Compound; Symmetry; Case; Theory; Remark; Result
AgNiSn2(10-10) surface; P-3m1, No. 164; non-spin-polarized; r2SCAN+rVV10; -; γ_surf 1.19 J/m2
CoPt3O6; Cmmm; -; r2SCAN+U; -; "modulus of rigidity 81 GPa; Young modulus 217 GPa"
NiRhTe4; C2/m, No. 12; -; r2SCAN; -; "D_calc 7.67 g cm⁻³; energy above the convex hull of competing phases 9 meV atom⁻¹; cohesive energy of the solid 3.54 eV/atom; electronic density of states at the Fermi level N(E_F) 0.38 per eV per atom"
Zr27VTe26; P-6m2; -; PBEsol; -; "D_calc 7.72 g cm⁻³; energy above the convex hull of competing phases 74 meV atom⁻¹; electronic density of states at the Fermi level N(E_F) 0.28 per eV per atom"
Cu7Si; Fm-3m, No. 225; N at an interstitial site; r2SCAN; sensitive to the k-mesh; interstitial nitrogen binding energy -1.49 eV
AlC2Hf3 MAX phase; P63/mmc, No. 194; -; r2SCAN; -; incompressibility 165 GPa
Cd4BeTe5; R3m; -; r2SCAN+rVV10; -; atomic volume 32.2 Å³/atom
Fe6Ge5; C2/m; (021) surface; r2SCAN; -; electron work function 4.70 eV
pre-perovskite lead titanium oxide; -; -; HSE06; -; magnetic moment 0.00 μ_B/atom
K2Mg3P4Sn; C222, No. 21; -; HSE06; -; calculated E_gap 1.82 eV
Al3C3Lu; P63/mmc, No. 194; temperature: 300, doping: 20; r2SCAN with spin-orbit coupling; -; "conductivity effective mass at an electron concentration of 10²⁰ cm⁻³ and 300 K 0.32 mₑ; (S²σ)_max for electron doping (CRTA, τ = 10 fs, T = 300 K) 10.6 μW/(cm K²); best-axis power factor S²σ at optimal electron doping at 300 K for a relaxation time of 10 fs 13.4 μW/(cm K²); p-type conductivity mass at 300 K and a doping level of 10²⁰ cm⁻³ 0.42 mₑ; (S²σ)_max for hole doping (CRTA, τ = 10 fs, T = 300 K) 4.2 μW/(cm K²); doping-optimized p-type power factor along the most favorable axis at 300 K for a 10 fs scattering time 9.6 μW/(cm K²)"
Cs3Ta(O2)4 (cesium tetraperoxotantalate(V)); I-42m, No. 121; -; HSE06; -; "calculated minimum direct band gap 5.49 eV; calculated band gap including spin-orbit coupling 5.30 eV; D_calc 4.98 g cm⁻³; energy above the convex hull of competing phases 117 meV atom⁻¹"
Ag3GaMg2; Cmmm, No. 65; F at an interstitial site; r2SCAN; -; "interstitial fluorine binding energy 3.57 eV; relaxation volume of one F interstitial 16.6 Å^3; Δμ_tot of the cell upon incorporation of a single F atom 0.00 μ_B"
CaPt5; P6/mmm, No. 191; -; r2SCAN; -; formation energy per atom -0.59 eV/atom
Co2GaMn; P4/mmm, No. 123; -; r2SCAN; -; "modulus of rigidity 95 GPa; Young modulus 244 GPa"
SrCaYRuO6; Pc; -; HSE06; -; calculated E_gap 2.81 eV